GGA-PBEsol run on alpha-cristobalite SiO2 (101) surface carrying 4.9 × 10¹⁴ single silanols/cm², band of the O-H stretch of OH bonded to Si (one mode per cell) at the reacting site before the step O-Ru(C5H5)(CO)2* + H2O → O-Ru(OH)(CO)2* + CpH (earlier: RuCpEt(CO)2 binds at O-H and loses Et as C2H6), supercell cross-section 1.6 nm² (remark: not checked against measurements) finished: integrated IR absorption intensity per cell, polarised along the surface normal = 1.7 km/mol